Calculated properties

[optB88-vdW//r2SCAN+rVV10] amorphous SiO2 surface with an OH density of 4.1 nm⁻², diethylzinc adsorbed on a full inhibitor layer of (dimethylamino)trimethylsilane (bound by SiMe3(NMe2) + H* → SiC3H9* + C2H7N; 2.8 per nm²), less one molecule per cell,, surface cell area 1.45 nm² (remark: not checked against measurements; one patch of a glass that a learned potential made; the slab has a lower form): molecular adsorption energy (negative if bound) = -0.90 eV